Simulation summary

crystal, space group, case, method, result
orthorhombic Na₂PdO₂ (sodium palladium oxide), Cmc2₁, -, DFT (PBEsol), ⟨ε∞⟩ 4.517; orientationally averaged refractive index in the long-wavelength limit 2.125
monoclinic ordered CdSe₀.₂₅Te₀.₇₅, Pm, under biaxial strain of -0.5% in the (001) plane, bond-order (force field), strain energy per atom 0.369 meV per atom; mean in-plane stress σ∥ (positive = tensile) -0.361 GPa
monoclinic K₂Li₂ZrSe₄ (potassium lithium zirconium selenide), C2/m, -, r2SCAN meta-GGA, mean atomic volume 24.5 Å³/atom
tetragonal HfTiNbN₃ (hafnium titanium niobium nitride), I4mm, -, r2SCAN+SOC, mean density of states in a window of roughly ±0.2 eV centred on EF 0.339 states/eV per atom
tetragonal intermetallic CuAg₂Al, I4/mmm, -, DFT (PBEsol), E_f -0.07 eV per atom
trigonal intermetallic BaSrPd₂Zn₂, P-3m1, -, HSE06 hybrid DFT, Voigt–Reuss–Hill shear modulus 19.62 GPa; Young's modulus (Voigt–Reuss–Hill average) 51.45 GPa; elastic tensor component C11 82.31 GPa; elastic tensor component C12 47.56 GPa; elastic tensor component C13 28.71 GPa; elastic tensor component C33 53.25 GPa
Ga6P2As3Sb, P-4m2, -, DFT-LDA, calculated energy band gap 0.47 eV
trigonal Mg₃Cd₅S₅Te₃, P3m1, -, PET-OMat-S (machine-learned potential), E_f -0.78 eV per atom